Computed values

ZrTiNb2N4 (P3m1), neutral Ti vacancy, 32-atom cell
functional: PBEsol
density of states within about 0.4 eV of the Fermi level: 0.337 states/eV per atom

LaCrF6 (Fm-3m), (001) surface, 8.4 Å film
functional: HSE06
ionization potential: 8.40 eV

tetragonal Ti$_2$RuAu (P4/mmm), (110) surface, 10.7 Å film
functional: PBEsol
remark: doubtful
density of states within about 0.2 eV of the Fermi level: 1.006 states/eV per atom

orthorhombic Cu$_3$NiAl$_6$ (Amm2)
functional: OFR2
energy of formation: -0.20 eV per atom

tetragonal CdSn$_4$Se$_5$ (I4/mmm), (001) surface, 14.7 Å film
functional: r²SCAN
work function: 4.25 eV

hexagonal NbMoSe$_2$Te$_2$ (P$\bar{6}$m2)
functional: r²SCAN
density of states within about 0.4 eV of the Fermi level: 0.604 states/eV per atom

tetragonal W$_2$Mo$_5$ (I4/mmm), (001) surface, 11.0 Å film
functional: PBEsol
work function: 4.02 eV

La2Pd2AlGa3Ge2 (C2)
functional: mBEEF
remark: doubtful: it includes the strain energy of another functional's geometry
energy of mixing from LaPdGa2Ge and LaPdAl2Ge in the Imm2 structure: 12.62 meV/atom

orthorhombic Ag$_2$FeSnSeS$_3$ (Pmn2$_1$)
functional: HSE06
remark: not the ground state
largest spin moment on one atom: 3.443 μB

orthorhombic Ca$_2$TeF$_2$ (Fmmm)
functional: PBEsol
remark: doubtful: it relaxed to a cell whose proportions differ from the given one's by over 8%
bulk modulus: 59 GPa

Ca2CdSbBi (Cmc21), (100) surface, 9.3 Å film
functional: HISS
remark: doubtful: it includes the strain energy of another functional's geometry
surface energy: 0.80 J/m²

LuVO$_4$, (001)-oriented film, about 8 Å thick (on the ordered crystal's own axes), with S for the outermost O
functional: PBEsol
mean distance to the nearest neighbour: 1.918 Å
height between the outermost atoms: 8.270 Å
distance from a replaced site to the nearest atom of the rest of the film: 2.118 Å

orthorhombic La$_2$Zn$_4$Al$_3$Si (C222), $\mathrm{Mg_{Zn}}$ defect (site 2 of 3), 1 in 12
functional: PBEsol
substitution energy: 0.65 eV

tetragonal Fe$_2$PtNi (I4/mmm), $\mathrm{Al_{Fe}}$ defect, 1 in 16
functional: PBEsol
density of states within about 0.4 eV of the Fermi level: 0.788 states/eV per atom
spin polarisation near the Fermi level: -25.22 %
largest spin moment on one atom: 2.712 μB

orthorhombic Pd$_3$Au$_5$ (Cmmm)
functional: r²SCAN
energy of formation: -0.09 eV per atom

Sr2AlNbO6 (Fm-3m)
functional: LC-ωPBE
computed widest gap near the Fermi level: 10.07 eV
computed gap between filled and empty levels: 10.07 eV